Task: estimate the PBE result for yttrium scandium nitride (YScN2) (Cm).
Answer: relative energy vs. C2/m ordering -3.900 meV atom⁻¹

Q: What does rev-vdW-DF2 give for MoSeTe (P6_3mc)?
A: The relative energy vs. C2/m ordering is 10.74 meV atom⁻¹.

Q: What does PBE give for magnesium zinc oxide (MgZnO2) (R-3m) (remark: doubtful: it includes the strain energy of another functional's geometry)?
A: The relative energy vs. C2/m ordering is 2.828 meV atom⁻¹.

Task: estimate the PBEsol result for K2ClBr (Cm).
Answer: relative energy vs. C2/m ordering -0.735 meV atom⁻¹

Task: estimate the WC result for yttrium scandium indium nitride (YSc2In2N5) (P-1) (remark: doubtful: it includes the strain energy of another functional's geometry).
Answer: relative energy vs. C2/m ordering 9.956 meV atom⁻¹

Task: estimate the PBEsol result for Pb2SeTe (Cm).
Answer: relative energy vs. C2/m ordering -8.438 meV atom⁻¹

Q: What does PBE give for Pb4S3Te (P1)?
A: The relative energy vs. C2/m ordering is -0.029 meV atom⁻¹.

Task: estimate the PBE0 result for lithium tantalum niobium oxide (Li2TaNbO6) (C2) (remark: doubtful: it includes the strain energy of another functional's geometry).
Answer: relative energy vs. C2/m ordering 0.713 meV atom⁻¹

Task: estimate the r2SCAN result for NaLiY2S4 (P1) (P1 order).
Answer: relative energy vs. C2/m ordering 31.81 meV atom⁻¹

Q: What does PBE+D3(BJ) give for hafnium zirconium selenide (Hf3ZrSe8) (C2/m) (P-3m1 atomic arrangement)?
A: The relative energy vs. C2/m ordering is 0.061 meV atom⁻¹.

Q: What does PBE give for SnGeTe2 (C2/m) (R-3m atomic arrangement)?
A: The relative energy vs. C2/m ordering is -10.64 meV atom⁻¹.

Q: What does PBE give for titanium chromium nitride (Ti2CrN3) (C2/c) (remark: doubtful: it includes the strain energy of another functional's geometry)?
A: The relative energy vs. C2/m ordering is -6.369 meV atom⁻¹.

Q: What does rSCAN give for hafnium niobium nitride (HfNbN2) (C2) (remark: doubtful: it includes the strain energy of another functional's geometry)?
A: The relative energy vs. C2/m ordering is 30.66 meV atom⁻¹.

Q: What does PBEsol give for tantalum niobium tungsten oxide (Ta2NbWO8) (P2/m) (remark: doubtful: it includes the strain energy of another functional's geometry)?
A: The relative energy vs. C2/m ordering is 2.506 meV atom⁻¹.

Task: estimate the MACE-MPA-0 (machine-learned potential) result for aluminum orthotantalate (C2/m) (P-1 atomic arrangement with 65% mixed pairs).
Answer: relative energy vs. C2/m ordering 61.17 meV atom⁻¹

Q: What does rSCAN give for iron lead tantalum oxide (FePb2TaO6) (Pmma) (remark: not the ground state; doubtful: it includes the strain energy of another functional's geometry)?
A: The relative energy vs. C2/m ordering is 25.29 meV atom⁻¹.

Task: estimate the PET-OMAD-S (machine-learned potential) result for Pb4AsTe2Br (P1) (Cm atomic arrangement).
Answer: relative energy vs. C2/m ordering -0.343 meV atom⁻¹

Task: estimate the rev-vdW-DF2 result for Pb3Se2Te (C2/m) (Immm atomic arrangement) (remark: doubtful: it includes the strain energy of another functional's geometry).
Answer: relative energy vs. C2/m ordering 5.423 meV atom⁻¹

Task: estimate the r2SCAN result for cadmium zinc oxide (Cd3ZnO4) (P1) (remark: doubtful: it includes the strain energy of another functional's geometry).
Answer: relative energy vs. C2/m ordering -1.343 meV atom⁻¹

Task: estimate the PET-OMAD-S (machine-learned potential) result for Hf2CN (C2/m) (P-3m1 atomic arrangement).
Answer: relative energy vs. C2/m ordering 4.583 meV atom⁻¹

Q: What does PBE give for strontium hafnium zirconium oxide (Sr2HfZrO6) (Pmna) (remark: doubtful: it includes the strain energy of another functional's geometry)?
A: The relative energy vs. C2/m ordering is 1.182 meV atom⁻¹.